{"compound": "Sc4FeRh3", "space_group": "No. 139", "system": "neutral Rh vacancy defect (VRh) (site 1 of 2), supercell size: 32 atoms, reference: pure elements", "method": "DFT-PBEsol", "formation energy [eV]": 2.76}
{"compound": "Ba5SnGe2", "space_group": "Fmmm", "system": "Ca substituting for Ba (14-fold site), 1 in 20", "method": "r2SCAN+D3(BJ)-ATM", "ΔE_sub [eV]": 0.02}
{"compound": "HfSe3", "space_group": "P21/m", "system": "Mg substituting for Hf, 25% Mg", "method": "CAM-B3LYP", "calculated widest gap in the density of states around EF [eV]": 3.441, "calculated energy of the lowest unoccupied state relative to the highest occupied state [eV]": 3.441, "expt.": "undoped HfSe3 (ZrSe3 type, P21/m): optical gap 1.02 eV (diffuse reflectance spectroscopy)"}
{"compound": "CsLiCu2Br4", "space_group": "No. 23", "method": "r2SCAN+D4+SOC", "harmonic average of the effective mass of holes over crystal directions [mₑ]": 1.953}
{"compound": "La2Zn3MnGe4", "space_group": "P-4m2", "method": "PBEsol+DMFT", "largest lasting magnetic moment of any d shell in the paramagnetic regime [μB]": 3.400, "largest instantaneous d-shell magnetic moment [μB]": 3.560}
{"compound": "CaNi3Al2", "space_group": "P6/mmm", "system": "Zr substituting for Ca, 1 in 6", "method": "DFT-PBEsol", "ΔE_sub [eV]": -0.15}
{"compound": "ZrGeSiN4", "space_group": "No. 24", "system": "substitutional Bi impurity at the Ge site (BiGe), 1 out of 4", "method": "DFT (LDA)", "remark": "doubtful", "total magnetization of the cell [μB]": 0.276, "largest on-site spin moment [μB]": 0.074}
{"compound": "MnCo2Ga3", "space_group": "P4/mmm", "method": "PET-OMat-S (machine-learned potential)", "volume [A^3/atom]": 12.5}
{"compound": "ThPtIn", "space_group": "No. 189", "method": "DFT-PBEsol", "E_f [eV/atom]": -0.97}
{"compound": "Cd4FeOSe4", "space_group": "I-4", "system": "(100) surface, 4.5 Å film", "method": "DFT (LDA)", "remark": "doubtful: it includes the strain energy of another functional's geometry", "surface energy per unit area [J/m²]": 0.61}
{"compound": "Ru3CoAl4", "space_group": "P4/mmm", "system": "neutral Ru vacancy (8-fold site), 32-atom cell, from the pure elements", "method": "PET-MAD-S 1.6 (machine-learned potential)", "formation energy [eV]": 1.38}
{"compound": "Li4AgCu", "space_group": "No. 38", "method": "AM05", "remark": "doubtful: it includes the strain energy of another functional's geometry", "E_f [eV/atom]": -0.02}
{"compound": "Y6Ge2SbSe3", "space_group": "No. 2", "system": "neutral Ge vacancy defect (VGe), 36 atoms/cell", "method": "DFT (r2SCAN)", "near-Fermi-level density of states (DOS, window half-width ≈ 0.4 eV) [states/eV per atom]": 0.291}
{"compound": "Pd2CuSn", "space_group": "No. 123", "system": "neutral Pd vacancy defect (VPd) (next to 4 Cu, 4 Pd and 4 Sn), supercell size: 32 atoms, reference: pure elements", "method": "DFT-PBEsol", "formation energy [eV]": 1.42}
{"compound": "(101)-oriented Rb2PdI6 surface", "space_group": "No. 87", "system": "6.3 Å thick film", "method": "DFT-PBEsol", "IP [eV]": 5.40}
{"compound": "TiTaMoRh", "space_group": "No. 216", "method": "DFT-PBEsol", "single-crystal elastic constant C44 [GPa]": 86.60, "ν (Hill average)": 0.303, "polycrystalline longitudinal sound velocity [km/s]": 5.660, "vt (polycrystal) [km/s]": 3.006, "elastic Debye temperature θD [K]": 402.7}
{"compound": "Hf2Ta2CN3", "space_group": "No. 164", "method": "DFT-PBEsol", "near-Fermi-level density of states (DOS, window half-width ≈ 0.4 eV) [states/eV per atom]": 0.308}
{"compound": "ZrSi3S8", "space_group": "No. 164", "method": "r2SCAN+D3(BJ)", "Voigt–Reuss–Hill shear modulus [GPa]": 26.80, "Hill-averaged Young's modulus [GPa]": 66.34, "single-crystal elastic constant C11 [GPa]": 167.0, "single-crystal elastic constant C12 [GPa]": 48.39, "single-crystal elastic constant C13 [GPa]": 7.61, "single-crystal elastic constant C33 [GPa]": 35.07}
{"compound": "(010)-oriented GeSi5 surface", "space_group": "No. 31", "system": "11.6 Å layer with hydrogen surface passivation", "method": "DFT (r2SCAN)", "excess energy per unit surface area vs. the bulk and free H2 molecules [J/m²]": 0.232}
{"compound": "(010)-oriented CsK2Br3 surface", "space_group": "No. 71", "system": "3.4 Å thick film", "method": "DFT (r2SCAN)", "CBM depth below vacuum [eV]": 0.99}
{"compound": "wurtz-stannite Ag2CdGeS4", "system": "substitutional W impurity at the Ag site (WAg), 1 out of 8", "method": "DD-r2SCANH", "calculated widest gap in the density of states around EF [eV]": 0.759, "calculated energy of the lowest unoccupied state relative to the highest occupied state [eV]": 0.759, "total magnetization of the cell [μB]": 1, "largest on-site spin moment [μB]": 0.743, "expt.": "undoped Ag2CdGeS4 (orthorhombic): band gap 2.32 eV"}
{"compound": "(100)-oriented MgTiO3 surface", "space_group": "No. 2", "system": "10.0 Å thick film", "method": "HISS", "calculated lowest direct band-gap energy E_dir [eV]": 6.012, "expt.": "bulk MgTiO3 (geikielite, R-3): band gap 3.7 eV"}
{"compound": "YSc2ZrSb2", "space_group": "No. 107", "system": "substitutional Nb impurity at the Zr site (NbZr), 1 out of 5", "method": "hybrid DFT (HSE06)", "near-Fermi-level density of states (DOS, window half-width ≈ 0.4 eV) [states/eV per atom]": 0.610}
{"compound": "Mn2Ga3", "space_group": "P4/m", "system": "(110) surface, 8.5 Å film", "method": "DFT (r2SCAN)", "remark": "doubtful", "near-Fermi-level density of states (DOS, window half-width ≈ 0.2 eV) [states/eV per atom]": 0.473, "spin polarisation near the Fermi level [%]": -18.21}